4H-SiC (space group P63mc), Ag on Si's site, 4H polytype, charge -1, spin 1, on the hexagonal site of Si, about C3v symmetry, nucleus: Ag with 4 C at 2.13 to 2.15 Å, part of the defect, 2.14 Å from the atom with the most spin
functional: r2SCAN on HSE06 geometries
net spin within the atom's Voronoi cell: 0.343 electrons

α-quartz O2Si, Hf at the Si position adjacent to Mg at the Si position, charge -1, spin 1/2, about C1 symmetry, nucleus: Si with 4 O at 1.58 to 1.62 Å, 4.99 Å from the atom with the most spin
functional: PBEsol on HSE06 geometries
remark: HSE06, which gave the structure, may spread the hole too far
net spin within the atom's Voronoi cell: 0.001 electrons

hexagonal La2O3, Si at the La position adjacent to Zr at the La position, charge +1, spin 1/2, about Cs symmetry, nucleus: La with 7 O at 2.37 to 2.65 Å, 3.6 Å from the atom with the most spin, mean of 2 alike
functional: DFT-HSE06
remark: this charge is never the stable one
net spin within the atom's Voronoi cell: 0.038 electrons
spin-up minus spin-down p occupation in the atom's PAW sphere: 0.002 electrons
integrated d spin density inside the atomic PAW sphere: 0.013 electrons
f-orbital spin population in the atom's PAW sphere: 0.004 electrons

tetragonal rutile O2Sn, Hg at the Sn position, charge +1, spin 1/2, about C2h symmetry, nucleus: Hg with 6 O at 2.04 to 2.21 Å, part of the defect, 2.21 Å from the atom with the most spin
functional: DD-PBE0 on HSE06 geometries
net spin within the atom's Voronoi cell: 0.160 electrons

HfO4Zr (space group Pc, No. 7), W at the Hf position adjacent to the O self-interstitial, polar orthorhombic phase, Hf and Zr in alternate (001) planes, charge -2, spin 1, about C1 symmetry, nucleus: Hf with 8 O at 2.07 to 2.35 Å, 3.5 Å from the atom with the most spin
functional: PBEsol on HSE06 geometries
net spin within the atom's Voronoi cell: 0.013 electrons

wurtzite GaN (space group P6_3mc, No. 186), Cd at the Ga position adjacent to Cd at the Ga position, charge -1, spin 1/2, about Cs symmetry, nucleus: Cd with 4 N at 2.15 to 2.19 Å, part of the defect, 2.19 Å from the atom with the most spin, the higher in isotropic coupling's size of 2 such
functional: DFT-HSE06
net spin within the atom's Voronoi cell: 0.030 electrons
s-orbital spin population in the atom's PAW sphere: -0.010 electrons
spin-up minus spin-down p occupation in the atom's PAW sphere: 0.013 electrons
integrated d spin density inside the atomic PAW sphere: 0.032 electrons
f-orbital spin population in the atom's PAW sphere: 0.003 electrons

beta-N4Si3, Ge at the Si position adjacent to Mg at the Si position, charge -1, spin 1/2, about Cs symmetry, nucleus: Si with 4 N at 1.65 to 1.77 Å, 3.48 Å from the atom with the most spin, mean of 2 alike
functional: DFT-HSE06
net spin within the atom's Voronoi cell: 0.000 electrons
spin-up minus spin-down p occupation in the atom's PAW sphere: -0.001 electrons
integrated d spin density inside the atomic PAW sphere: 0.001 electrons

baddeleyite (O2Zr), Ge at the Zr position adjacent to Ti at the Zr position, charge +1, spin 1/2, about C1 symmetry, nucleus: Ti with 7 O at 1.84 to 2.44 Å, part of the defect, 2.02 Å from the atom with the most spin
functional: r2SCAN on HSE06 geometries
remark: a lower, rearranged state exists
net spin within the atom's Voronoi cell: -0.031 electrons

c-Si, substitutional Au adjacent to substitutional Te, charge 0, spin 1/2, about Cs symmetry, nucleus: Au with 3 Si at 2.35 to 2.38 Å and 1 Te at 2.75 Å, part of the defect and with the most spin
functional: r2SCAN on HSE06 geometries
net spin within the atom's Voronoi cell: 0.183 electrons

m-HfO2, Sr at the Hf position adjacent to Ta at the Hf position, charge -2, spin 1/2, about C1 symmetry, nucleus: Ta with 7 O at 1.94 to 2.29 Å, part of the defect and with the most spin
functional: DD-PBE0 on HSE06 geometries
net spin within the atom's Voronoi cell: 0.659 electrons

rutile O2Ti (space group P4_2/mnm, No. 136), Pt at the Ti position, charge +2, spin 1, about C1 symmetry, nucleus: Ti with 6 O at 1.81 to 2.14 Å, 2.14 Å from the atom with the most spin, mean of 2 alike
functional: PBEsol on HSE06 geometries
net spin within the atom's Voronoi cell: -0.010 electrons

diamond-cubic Ge (space group Fd-3m), interstitial Cr, at the measured lattice, charge +1, spin 5/2, about Td symmetry, nucleus: Ge with 4 Ge at 2.45 to 2.51 Å and 1 Cr at 2.86 Å, 2.86 Å from the atom with the most spin, mean of 6 alike
functional: r2SCAN on HSE06 geometries
net spin within the atom's Voronoi cell: 0.046 electrons

hafnon (HfO4Si), Fe at the Hf position, charge 0, spin 3, about C1 symmetry, nucleus: Fe with 6 O at 1.99 to 2.14 Å, part of the defect and with the most spin
functional: r2SCAN on HSE06 geometries
remark: the ground state is unsure
net spin within the atom's Voronoi cell: 4.252 electrons

zinc-blende GeSi, Mn at the Si position, an ordered alloy, charge -2, spin 5/2, about Td symmetry, nucleus: Mn with 4 Ge at 2.46 Å, part of the defect and with the most spin
functional: PBEsol on HSE06 geometries
net spin within the atom's Voronoi cell: 4.117 electrons

α-Al2O3 (space group R-3c), Co on Al's site, charge +1, spin 1/2, about C3 symmetry, nucleus: Co with 6 O at 1.86 to 1.90 Å, part of the defect and with the most spin
functional: r2SCAN on HSE06 geometries
net spin within the atom's Voronoi cell: 0.888 electrons

c-BN, O at the N position adjacent to a N vacancy, charge +1, spin 1/2, about Cs symmetry, nucleus: N with 4 B at 1.54 to 1.56 Å, 2.54 Å from the atom with the most spin, mean of 2 alike
functional: r2SCAN on HSE06 geometries
remark: this charge is never the stable one
net spin within the atom's Voronoi cell: 0.033 electrons

zinc-blende AsGa, O at the As position adjacent to Sn at the Ga position, charge +1, spin 1/2, about C3v symmetry, nucleus: Ga with 4 As at 2.44 to 2.47 Å, 4.15 Å from the atom with the most spin, mean of 3 alike
functional: DD-PBE0 on HSE06 geometries
remark: this charge is never the stable one
net spin within the atom's Voronoi cell: 0.021 electrons

cubic diamond (C), substitutional B adjacent to the C self-interstitial, charge 0, spin 1/2, about Cs symmetry, nucleus: C with 4 C at 1.49 to 1.56 Å, 2.13 Å from the atom with the most spin, mean of 2 alike
functional: r2SCAN on HSE06 geometries
net spin within the atom's Voronoi cell: 0.036 electrons

N2OSi2 (space group Cmc2_1, No. 36), Al at the Si position adjacent to O on the N site, charge -1, spin 1/2, about C1 symmetry, nucleus: Al with 2 O at 1.71 to 1.74 Å and 2 N at 1.83 to 1.84 Å, part of the defect, 3.65 Å from the atom with the most spin
functional: r2SCAN on HSE06 geometries
remark: this charge is never the stable one
net spin within the atom's Voronoi cell: 0.000 electrons

O4SiZr (space group I4_1/amd, No. 141), Al at the Si position, charge +1, spin 1, about C2 symmetry, nucleus: Si with 4 O at 1.62 to 1.63 Å, 3.28 Å from the atom with the most spin, mean of 2 alike
functional: PBEsol on HSE06 geometries
remark: a lower, rearranged state exists; not a gapped ground state in this method
net spin within the atom's Voronoi cell: -0.001 electrons

zinc-blende InP, Se at the P position adjacent to an In vacancy, charge -1, spin 1/2, about Cs symmetry, nucleus: P with 3 In at 2.55 Å, with the most spin
functional: DFT-HSE06
net spin within the atom's Voronoi cell: 0.757 electrons
s-orbital spin population in the atom's PAW sphere: 0.021 electrons
spin-up minus spin-down p occupation in the atom's PAW sphere: 0.375 electrons
integrated d spin density inside the atomic PAW sphere: -0.001 electrons